First-principles data

| formula | case | functional | remark | result |
|---|---|---|---|---|
| non-crystalline In-Ga oxide of metal composition In:Ga = 3:1 | O atom (bonded to 4 In; 3.30 Å from the defect) at an O vacancy holding two H (charge +2; as one H on metal and a hydroxyl; the missing O was bonded to 2 In and 2 Ga; nearest metals Ga at 2.0 Å, In at 2.2 Å, Ga at 2.2 Å, In at 2.7 Å and Ga at 3.4 Å) | r2SCAN | such values missed their lab check; a learned potential made the glass | quadrupole coupling C_Q of ¹⁷O 1.88 MHz; field-gradient asymmetry η 0.72 |
| non-crystalline In-Zn oxide of metal composition In:Zn = 1:5 | O atom (bonded to 5 Zn at 1.90 to 2.29 Å), undefected host, quenched structure no. 2 | HSE06 on r²SCAN geometries | such values missed their lab check; a learned potential made the glass | quadrupole coupling C_Q of ¹⁷O 1.39 MHz |
| amorphous In-Ga-Zn oxide (In:Ga:Zn = 5:1:3) | O atom (bonded to 3 In and 1 Zn; 2.64 Å from the defect) (the higher in coupling of 2 such) at an O vacancy holding one H (charge +1; as H on metal; the missing O was bonded to 3 In and 1 Ga; nearest metals Ga at 1.8 Å, In at 2.2 Å, In at 2.3 Å, In at 2.3 Å and In at 3.4 Å) | r2SCAN | such values missed their lab check; a learned potential made the glass | quadrupole coupling C_Q of ¹⁷O 4.34 MHz; field-gradient asymmetry η 0.07 |
| a-InGaZnO4 at a low density of 5.24 g/cm³ | O atom (bonded to 2 In and 1 Ga; 2.55 Å from the defect) at an O vacancy holding one H (charge +1; as H on metal; the missing O was bonded to 1 In and 2 Zn; nearest metals Zn at 1.8 Å, In at 2.2 Å, Zn at 2.9 Å, Ga at 3.1 Å and Ga at 3.2 Å) | HSE06 on r²SCAN geometries | such values missed their lab check; a learned potential made the glass | quadrupole coupling C_Q of ¹⁷O 4.19 MHz |
| non-crystalline In-Zn oxide of metal composition In:Zn = 1:3 | O atom (bonded to 2 In and 1 Zn at 1.94 to 2.14 Å), undefected host, quenched structure no. 4 | LAK on r²SCAN geometries | such values missed their lab check; a learned potential made the glass | quadrupole coupling C_Q of ¹⁷O 3.18 MHz |
| non-crystalline In-Zn oxide of metal composition In:Zn = 5:1 | O atom (bonded to 3 In; 3.23 Å from the defect) at an O vacancy (charge +2; the missing O was bonded to 3 In; nearest metals In at 2.0 Å, In at 2.3 Å, In at 2.7 Å, In at 3.2 Å and In at 3.3 Å) | HSE06 on r²SCAN geometries | such values missed their lab check; a learned potential made the glass | quadrupole coupling C_Q of ¹⁷O 6.00 MHz |
| amorphous In-Ga-Zn oxide (In:Ga:Zn = 1:3:2) | O atom (bonded to 1 In, 2 Ga and 1 Zn at 1.83 to 2.43 Å), defect-free, quenched sample 4 | r²SCAN with semicore states | such values missed their lab check; a learned potential made the glass | quadrupole coupling C_Q of ¹⁷O -3.01 MHz |
| amorphous phase of In-Ga-Zn-O with 1:3:6 cation stoichiometry | O atom (bonded to 4 Zn; 2.72 Å from the defect) at interstitial H (charge -1; as H on metal; nearest metals Zn at 1.6 Å, Zn at 1.7 Å, Zn at 2.7 Å, Zn at 3.0 Å and Zn at 3.0 Å) | LAK on r²SCAN geometries | such values missed their lab check; a learned potential made the glass; usually not the lowest form at this charge | quadrupole coupling C_Q of ¹⁷O 1.80 MHz |
| amorphous phase of In-Ga-Zn-O with 4:1:1 cation stoichiometry | O atom (bonded to 4 In; 2.88 Å from the defect) at interstitial H (charge -1; as H on metal; nearest metals In at 1.9 Å, In at 2.1 Å, In at 2.9 Å, In at 3.0 Å and Zn at 3.4 Å) | LAK on r²SCAN geometries | such values missed their lab check; a learned potential made the glass; usually not the lowest form at this charge | quadrupole coupling C_Q of ¹⁷O -2.27 MHz |
| amorphous phase of In-Ga-Zn-O with 3:1:2 cation stoichiometry | O atom (bonded to 2 In, 1 Ga and 1 Zn; 3.09 Å from the defect) at interstitial H (charge -1; as H on metal; nearest metals In at 1.7 Å, Zn at 2.4 Å, Zn at 2.4 Å, Zn at 2.5 Å and In at 2.8 Å) | LAK on r²SCAN geometries | such values missed their lab check; a learned potential made the glass; usually not the lowest form at this charge | quadrupole coupling C_Q of ¹⁷O -2.33 MHz |
| amorphous phase of In-Ga-Zn-O with 1:1:4 cation stoichiometry | O atom (bonded to 1 In and 3 Zn at 1.96 to 2.19 Å), undefected host, quenched structure no. 3 | LAK on r²SCAN geometries | such values missed their lab check; a learned potential made the glass | quadrupole coupling C_Q of ¹⁷O -2.71 MHz |
| amorphous In2O3 | O atom (bonded to 4 In; 2.76 Å from the defect) at an O vacancy (charge 0; the missing O was bonded to 4 In; nearest metals In at 1.6 Å, In at 1.8 Å, In at 2.4 Å, In at 2.5 Å and In at 3.7 Å) | HSE06 on r²SCAN geometries | such values missed their lab check; a learned potential made the glass | quadrupole coupling C_Q of ¹⁷O 1.70 MHz |
| amorphous phase of In-Ga-Zn-O with 4:2:3 cation stoichiometry | O atom (bonded to 4 In at 2.12 to 2.46 Å), undefected host, quenched structure no. 2 | r2SCAN | such values missed their lab check; a learned potential made the glass | quadrupole coupling C_Q of ¹⁷O 5.32 MHz; field-gradient asymmetry η 0.10 |
| non-crystalline In-Zn oxide of metal composition In:Zn = 2:1 | O atom (bonded to 3 In; 2.91 Å from the defect) at an O vacancy holding one H (charge -1; as H on metal; the missing O was bonded to 3 In; nearest metals In at 1.5 Å, In at 2.1 Å, In at 2.4 Å, Zn at 2.4 Å and In at 3.6 Å) | r2SCAN | such values missed their lab check; a learned potential made the glass; it may ionize in a larger cell; metals trap two of the electrons, and in HSE06 such forms are almost never as stable as charge +1; includes a lasting rearrangement of the glass | quadrupole coupling C_Q of ¹⁷O 5.41 MHz; field-gradient asymmetry η 0.54 |
| amorphous phase of In-Ga-Zn-O with 3:2:1 cation stoichiometry | O atom (bonded to 2 Ga and 1 Zn; 2.69 Å from the defect) at an O vacancy holding one H (charge -1; as H on metal; the missing O was bonded to 2 In, 1 Ga and 1 Zn; nearest metals Ga at 2.1 Å, In at 2.1 Å, Zn at 2.4 Å, In at 2.5 Å and In at 3.6 Å) | LAK on r²SCAN geometries | such values missed their lab check; a learned potential made the glass; metals trap two of the electrons, and in HSE06 such forms are almost never as stable as charge +1; includes a lasting rearrangement of the glass | quadrupole coupling C_Q of ¹⁷O 2.99 MHz |
| amorphous In-Ga-Zn oxide (In:Ga:Zn = 2:3:1) | O atom (bonded to 1 In and 2 Ga at 1.85 to 2.15 Å), defect-free, quenched sample 1 | r2SCAN | such values missed their lab check; a learned potential made the glass | quadrupole coupling C_Q of ¹⁷O 4.93 MHz; field-gradient asymmetry η 0.21 |